{"formula": "monoclinic Y2O3", "sg": "C2/m", "xc": "r²SCAN", "calculated VBM–CBM gap [eV]": 4.59, "experimental value": "Y2O3 (Ia-3): band gap 5.6 eV (approximate)"}
{"formula": "Cu3Al3SiSe8", "sg": "P-4", "xc": "MGGAC", "calculated VBM–CBM gap [eV]": 2.35}
{"formula": "HgAsP", "sg": "C2", "xc": "HSEsol", "calculated VBM–CBM gap [eV]": 0.00}
{"formula": "Na2In2S3Te", "sg": "C2", "case": "on the lattice of Ag2In2S3Te", "xc": "HSE", "calculated VBM–CBM gap [eV]": 2.91}
{"formula": "C8H8Br4", "sg": "P21/c", "case": "+1.5% biaxial strain in the (001) plane", "xc": "TPSSh", "calculated VBM–CBM gap [eV]": 4.31}
{"formula": "GaSbO4", "sg": "C2/m", "case": "shear strain of +2.25% between the [010] and [001] directions", "xc": "evGW@r2SCAN", "calculated VBM–CBM gap [eV]": 4.36}
{"formula": "FeCo3", "sg": "Pm-3m", "case": "on the lattice of TiCo3", "xc": "HSE", "calculated VBM–CBM gap [eV]": 0.00}
{"formula": "Fe4IrRhSi2", "sg": "P-4m2", "xc": "HSE", "calculated VBM–CBM gap [eV]": 0.00}
{"formula": "Cs2NaSbO4", "sg": "I-4", "case": "under an applied pressure of 2 GPa", "xc": "GGA-PBEsol", "calculated VBM–CBM gap [eV]": 2.81}
{"formula": "Sc8ZrN6", "sg": "R-3", "case": "under an applied pressure of 4.5 GPa", "xc": "HSE", "calculated VBM–CBM gap [eV]": 0.00}
{"formula": "Ag3AsSe4", "sg": "P-43m", "xc": "GGA-PBEsol", "calculated VBM–CBM gap [eV]": 0.00}
{"formula": "RuO2", "sg": "P42/mnm", "case": "shear strain of +4.5% between the [100] and [001] directions", "xc": "DFT-LDA", "calculated VBM–CBM gap [eV]": 0.00, "experimental value": "unstrained RuO2 (rutile, P42/mnm): band gap 0 eV (metallic, no gap)"}
{"formula": "W3GaC2", "sg": "P63/mmc", "xc": "r2SCAN+rVV10", "calculated VBM–CBM gap [eV]": 0.00}
{"formula": "ZrWCrC", "sg": "P-6m2", "case": "constrained to the ZrTaCrC lattice", "xc": "TPSS", "calculated VBM–CBM gap [eV]": 0.00}
{"formula": "MgTaPdAu", "sg": "P4mm", "xc": "r2SCAN+rVV10", "calculated VBM–CBM gap [eV]": 0.00}
{"formula": "TaNb2Cr4Mo", "sg": "Pmmm", "xc": "HSE", "calculated VBM–CBM gap [eV]": 0.00}
{"formula": "MnPtCu2", "sg": "P4/mmm", "case": "under an applied pressure of 7.5 GPa", "xc": "HISS", "calculated VBM–CBM gap [eV]": 0.00}
{"formula": "δ-TaN", "xc": "r²SCAN", "calculated VBM–CBM gap [eV]": 0.00, "experimental value": "band gap 0 eV (NaCl type, a metal, no gap)"}
{"formula": "KMnCl3", "sg": "Pm-3m", "case": "under an applied pressure of 1 GPa", "xc": "GGA-PBEsol", "calculated VBM–CBM gap [eV]": 2.23}
{"formula": "K3Au2Br5", "sg": "I4/mmm", "xc": "GW (G0W0 from r2SCAN)", "calculated VBM–CBM gap [eV]": 1.12}
{"formula": "TaV2Rh3Ni6", "sg": "C2/m", "case": "biaxial ε∥ = +3%, (100) plane", "xc": "HSE", "calculated VBM–CBM gap [eV]": 0.00}
{"formula": "CaPb2Te3", "sg": "Immm", "case": "-1% uniaxial strain along [010]", "xc": "mBJ", "calculated VBM–CBM gap [eV]": 1.65}
{"formula": "CuCoSnSe4", "sg": "Imma", "xc": "HSE", "calculated VBM–CBM gap [eV]": 0.60}
{"formula": "Pb4Sn3S7", "sg": "Imm2", "case": "-4.5% [100] uniaxial strain, lateral dimensions fixed", "xc": "HSE12", "calculated VBM–CBM gap [eV]": 0.00}
{"formula": "tetragonal BaWO4", "case": "(100) biaxial strain, ε∥ = +2%, ε⊥ = 0", "xc": "r²SCAN", "calculated VBM–CBM gap [eV]": 5.13}
{"formula": "CaScSb2", "sg": "I4/mmm", "xc": "rev-vdW-DF2", "calculated VBM–CBM gap [eV]": 0.00}
{"formula": "4Hc-TaSe2", "case": "biaxial ε∥ = +0.5%, (0001) plane", "xc": "HSE06+D3(BJ)", "calculated VBM–CBM gap [eV]": 0.00, "experimental value": "unstrained TaSe2 (2H, P63/mmc): band gap 0 eV (a metal, no gap)"}
{"formula": "ZnMoSe4", "sg": "P2/c", "xc": "HSE", "calculated VBM–CBM gap [eV]": 0.00}
{"formula": "Al2Se3", "sg": "Imm2", "xc": "HSE", "calculated VBM–CBM gap [eV]": 2.51, "experimental value": "Al2Se3 (α): band gap 3.1 eV"}
{"formula": "Ta3WC3", "sg": "R3m", "xc": "TASK", "calculated VBM–CBM gap [eV]": 0.00}
{"formula": "AsOF", "sg": "P21", "case": "(010) biaxial strain, ε∥ = +1%, ε⊥ = 0", "xc": "HSE06+D3(BJ)", "calculated VBM–CBM gap [eV]": 5.10}
{"formula": "La2Pt8NiPd", "sg": "P6/mmm", "case": "biaxial ε∥ = +2%, (10-10) plane", "xc": "HSEsol", "calculated VBM–CBM gap [eV]": 0.00}